{"compound": "trigonal AgAsLiPTh", "space_group": "P3m1, trigonal", "system": "spin polarization neglected", "method": "HSEsol", "calculated energy band gap [eV]": 1.2}
{"compound": "rhombohedral Bi2S2Te", "space_group": "R3m, rhombohedral", "method": "DFT-HSE06", "calculated energy band gap [eV]": 1.1}
{"compound": "monoclinic In4Mg2S5Se3", "space_group": "Cm, monoclinic", "method": "r2SCAN+rVV10", "calculated energy band gap [eV]": 1.1}
{"compound": "rhombohedral AlGeInLiSb", "space_group": "R3m, rhombohedral", "method": "r2SCAN+rVV10", "calculated energy band gap [eV]": 0.5}